Simulation summary

| Crystal | System | Functional | Remark | Result |
|---|---|---|---|---|
| amorphous SiO2 with 4.1 Si-CH3 per nm² | etch step (*O)3Si(CH3) + HF(g) + NH3(g) → (*O)2SiF(CH3) + *OH + NH3(g) (HF breaking the Si-O back bond, with NH3 as the proton's relay), at the Si that starts bonded to O at 1.62, O at 1.64, O at 1.67 and C at 1.85 Å, whose 1.62 Å bond breaks, 1.45 nm² cell | HSE06-D3(BJ)//r2SCAN+rVV10 | r2SCAN+rVV10 missed its lab check on barriers; may include the release of crowding strain; one patch of a glass that a learned potential made; one site of one small amorphous model | activation energy from the adsorbed state 0.72 eV; transition-state energy relative to the separated reactants -0.35 eV; reverse activation barrier with respect to the adsorbed final state 0.25 eV |
| silicon (100)-(2×1) with a single hydrogen on each dimer atom | etch step (*Si)2(*SiH)SiH + H2O(g) → (*Si)(*SiH)SiH(OH) + *SiH (H2O breaking the Si-Si back bond), A = 1.18 nm² per surface cell | ωB97M-V//r2SCAN+rVV10 with a CCSD(T) cluster correction | r2SCAN+rVV10 missed its lab check on barriers | activation energy from the adsorbed state 1.81 eV; transition-state energy relative to the separated reactants 1.57 eV; E_b,rev 1.58 eV; maximum energy climb along the reaction path, from any state to a later one 1.81 eV |